Simulation summary

Compound  Space group  Functional  Formation energy from the elements [eV atom⁻¹]  experiment
trigonal InGeS3  P-31m, #162  r²SCAN+rVV10  -0.57  -
rhombohedral Zr3Nb2MoC6  R3m, #160  DFT (r2SCAN)  -0.74  -
tetragonal TiTa4Fe6Sb5  I-4, #82  DFT (r2SCAN)  -0.13  -
hexagonal RuB  P63/mmc, #194  DFT (r2SCAN)  -0.18  -
Ca2HgSe3  P-3m1  r²SCAN+rVV10  -1.54  -
orthorhombic Al3Si2  Pmma, #51  DFT-PBEsol  0.08  -
monoclinic Sr4La5C18  C2/m, #12  DFT (r2SCAN)  -0.23  -
B6C  C2/m  DFT (r2SCAN)  -0.04  -
monoclinic AgGeTaO5  C2/c, #15  DFT (r2SCAN)  -2.07  -
monoclinic V2Mo2O11  C2/m, #12  r²SCAN+U  -2.06  -
monoclinic TiSn9O20  C2/m, #12  DFT (r2SCAN)  -2.00  -
BiGaO3  Pmc21  DFT (r2SCAN)  -1.66  -
Tl2(HF2)F  Immm  rev-vdW-DF2  -1.75  -
tetragonal Ca2Lu3Zn2N5  I4/mmm, #139  DFT (r2SCAN)  -1.31  -
monoclinic W23Si44Bi8As2  C2/m, #12  DFT (r2SCAN)  -0.23  -
rhombohedral NaDy2TaO6  R3, #146  r²SCAN+rVV10  -3.40  -
hexagonal TaC  P63/mmc, #194  DFT (r2SCAN)  -0.68  TaC (NaCl type, Fm-3m): formation enthalpy = -34.2 kcal/mol, or -0.742 eV/atom (298 K)
monoclinic SrLaMoTcO6  P21, #4  r²SCAN+U  -2.71  -
trigonal NaIrSe2  P-3m1, #164  r²SCAN+rVV10  -0.73  -
monoclinic TiTeSe2O8  C2/c, #15  r²SCAN+rVV10  -1.52  -
tetragonal BeGeTeO6  P42nm, #102  DFT (r2SCAN)  -1.62  -
CuNb2AsS2  P-3m1  DFT (r2SCAN)  -0.74  -
tetragonal Bi2ZnO4  P42/mbc, #135  r²SCANh  -1.32  -
Na2Mg3Te4  Pm  DFT (r2SCAN)  -1.05  -